Simulation summary

ordered Ba0.8Sr0.2O (space group I4/m) (+3.38% shear deformation between [110] and [001]) was studied in DFT-r2SCAN, where its ΔE vs. the undeformed cell equals 2.696 meV per atom and its shear component of the stress tensor equals 1.250 GPa.

stibnite-type Bi2S3 (-1.6% [001] uniaxial strain) was studied in DFT (LDA), where its ΔE vs. the undeformed cell equals 1.193 meV per atom and its uniaxial stress σ (positive in tension) equals -0.994 GPa.

InS2Sc (space group R-3m) (biaxially strained by -0.5% in the (0001) plane) was studied in MACE-MPA-0+D3(BJ) (machine-learned potential), where its ΔE vs. the undeformed cell equals 0.363 meV per atom and its direction-averaged in-plane stress σ_ip (positive for tension) equals -0.550 GPa.

Within PET-MAD-S 1.6+D3(BJ) (machine-learned potential), BaAl2O4 (space group P6322) (-0.75% uniaxial strain along [1-100]) is found to have a ΔE vs. the undeformed cell of 0.292 meV per atom and a uniaxial stress σ (positive in tension) of -0.857 GPa.